{"compound": "Sc2GeO5", "space_group": "Cmc21, #36", "system": "in the unit cell of Sc2SiO5", "method": "HSE06 hybrid DFT", "mean nearest-neighbor separation [angstrom]": 1.874, "average distance from the Ge site to its 4 nearest neighbors [angstrom]": 1.738}
{"compound": "alpha-cobalt", "space_group": "P63/mmc, #194", "system": "uniaxial ε_[1-100] = +2%, ε⊥ = 0", "method": "GGA-PBEsol", "mean nearest-neighbor separation [angstrom]": 2.445, "shortest center-to-vertex distance in the Co coordination polyhedron [angstrom]": 2.445, "maximum first-shell Co–neighbour separation r_max [angstrom]": 2.495}
{"compound": "Rb2HgTe", "space_group": "Fm-3m, #225", "system": "in the unit cell of K2HgTe", "method": "HSE06 hybrid DFT", "mean nearest-neighbor separation [angstrom]": 3.628, "average distance from the Rb site to its 8 nearest neighbors [angstrom]": 3.628}
{"compound": "TiCu2Ir", "space_group": "P4mm", "system": "on the lattice of TiCu2Al", "method": "r2SCAN meta-GGA", "mean nearest-neighbor separation [angstrom]": 2.512, "average distance from the Ir site to its 13 nearest neighbors [angstrom]": 2.750}
{"compound": "Hf2GaSb3", "space_group": "P-4m2", "system": "on the lattice of Hf2SnSb3", "method": "r2SCAN meta-GGA", "mean nearest-neighbor separation [angstrom]": 2.988, "average distance from the Ga site to its 8 nearest neighbors [angstrom]": 2.958}
{"compound": "MgHg2SSe2", "space_group": "Immm, #71", "method": "r2SCAN meta-GGA", "remark": "doubtful", "mean nearest-neighbor separation [angstrom]": 2.732, "lattice parameter b [angstrom]": 5.464}
{"compound": "CdTe5", "space_group": "P2/m, #10", "system": "in the unit cell of MnTe5", "method": "GGA-PBEsol", "mean nearest-neighbor separation [angstrom]": 2.970, "average distance from the Cd site to its 6 nearest neighbors [angstrom]": 2.965}
{"compound": "HfAuIn", "space_group": "F-43m, #216", "system": "+2% (001) biaxial strain, out-of-plane dimension fixed", "method": "r2SCAN meta-GGA", "mean nearest-neighbor separation [angstrom]": 2.818, "shortest center-to-vertex distance in the Au coordination polyhedron [angstrom]": 2.818, "maximum first-shell Au–neighbour separation r_max [angstrom]": 2.818}
{"compound": "wurtzite-derived Zn3MoN4", "system": "-3% (001) biaxial strain, out-of-plane dimension fixed", "method": "r2SCAN meta-GGA", "mean nearest-neighbor separation [angstrom]": 1.894, "shortest center-to-vertex distance in the Mo coordination polyhedron [angstrom]": 1.842, "maximum first-shell Mo–neighbour separation r_max [angstrom]": 1.855}
{"compound": "InAl2B2N5", "space_group": "Imm2, #44", "system": "uniaxial ε_[001] = +3%, ε⊥ = 0", "method": "HSE06 hybrid DFT", "mean nearest-neighbor separation [angstrom]": 1.729, "shortest center-to-vertex distance in the N coordination polyhedron [angstrom]": 1.576, "maximum first-shell N–neighbour separation r_max [angstrom]": 2.125}
{"compound": "InAlAsBi", "space_group": "Pmmn, #59", "system": "in the unit cell of InAlAsSb", "method": "GGA-PBEsol", "mean nearest-neighbor separation [angstrom]": 2.798, "average distance from the Bi site to its 7 nearest neighbors [angstrom]": 2.982}
{"compound": "CsAgH2I4", "space_group": "I422, #97", "system": "in the unit cell of CsKH2I4", "method": "r2SCAN meta-GGA", "mean nearest-neighbor separation [angstrom]": 2.407, "average distance from the Ag site to its 8 nearest neighbors [angstrom]": 3.857}
{"compound": "silver aluminum sulfide", "space_group": "P3m1, #156", "system": "sheared by +1.12% between the [0001] and [11-20] axes", "method": "HSE06 hybrid DFT", "mean nearest-neighbor separation [angstrom]": 2.410, "shortest center-to-vertex distance in the Al coordination polyhedron [angstrom]": 2.374, "maximum first-shell Al–neighbour separation r_max [angstrom]": 2.462}
{"compound": "rock-salt mercuric oxide", "space_group": "Fm-3m, #225", "method": "r2SCAN+D3(BJ)", "mean nearest-neighbor separation [angstrom]": 2.429, "lattice parameter a [angstrom]": 4.857, "minimum distance from Hg to any other atom [angstrom]": 2.429}
{"compound": "In3AlS6", "space_group": "Cm, #8", "system": "at p = 6 GPa", "method": "HSE06+D3", "remark": "doubtful: two programs disagree under rVV10", "mean nearest-neighbor separation [angstrom]": 2.411, "maximum first-shell S–neighbour separation r_max [angstrom]": 2.781}
{"compound": "silver gallium telluride", "space_group": "R3m, #160", "system": "in the unit cell of AgInTe2", "method": "r2SCAN meta-GGA", "mean nearest-neighbor separation [angstrom]": 2.705, "average distance from the Ga site to its 4 nearest neighbors [angstrom]": 2.804}
{"compound": "Hg2Ag3", "space_group": "C2/m, #12", "system": "in the unit cell of Au2Ag3", "method": "r2SCAN meta-GGA", "mean nearest-neighbor separation [angstrom]": 2.851, "average distance from the Hg site to its 12 nearest neighbors [angstrom]": 2.913}
{"compound": "TiGeO4", "space_group": "I-4m2, #119", "system": "-3% (001) biaxial strain, out-of-plane dimension fixed", "method": "HSE06 hybrid DFT", "mean nearest-neighbor separation [angstrom]": 1.850, "shortest center-to-vertex distance in the Ge coordination polyhedron [angstrom]": 1.835, "maximum first-shell Ge–neighbour separation r_max [angstrom]": 1.881}
{"compound": "rhombohedral antimony telluride", "system": "sheared by +2.4% between the [1-100] and [11-20] axes", "method": "r2SCAN+D3(BJ)", "mean nearest-neighbor separation [angstrom]": 3.019, "shortest center-to-vertex distance in the Sb coordination polyhedron [angstrom]": 2.984, "maximum first-shell Sb–neighbour separation r_max [angstrom]": 3.168}
{"compound": "CsBrF2", "space_group": "Pnnm, #58", "system": "+1.5% (010) biaxial strain, out-of-plane dimension fixed", "method": "r2SCAN meta-GGA", "mean nearest-neighbor separation [angstrom]": 2.254, "shortest center-to-vertex distance in the F coordination polyhedron [angstrom]": 1.974, "maximum first-shell F–neighbour separation r_max [angstrom]": 1.974}
{"compound": "Hf2Se3Te", "space_group": "P3m1", "system": "-2.25% uniaxial strain along [1-100], other dimensions held", "method": "r2SCAN+D3(BJ)", "mean nearest-neighbor separation [angstrom]": 2.683, "shortest center-to-vertex distance in the Te coordination polyhedron [angstrom]": 2.853, "maximum first-shell Te–neighbour separation r_max [angstrom]": 2.872}
{"compound": "15R-zinc sulfide", "space_group": "R3m, #160", "system": "+4.5% (0001) biaxial strain, out-of-plane dimension fixed", "method": "r2SCAN meta-GGA", "mean nearest-neighbor separation [angstrom]": 2.377, "shortest center-to-vertex distance in the S coordination polyhedron [angstrom]": 2.374, "maximum first-shell S–neighbour separation r_max [angstrom]": 2.415}
{"compound": "tantalum carbide", "space_group": "Cmcm, #63", "system": "in the unit cell of TaB", "method": "r2SCAN meta-GGA", "mean nearest-neighbor separation [angstrom]": 2.068, "average distance from the C site to its 2 nearest neighbors [angstrom]": 2.172}
{"compound": "Cs2LiSbCl6", "space_group": "Fm-3m, #225", "system": "in the unit cell of Cs2LiYCl6", "method": "HSE06 hybrid DFT", "mean nearest-neighbor separation [angstrom]": 2.850, "average distance from the Sb site to its 6 nearest neighbors [angstrom]": 2.646}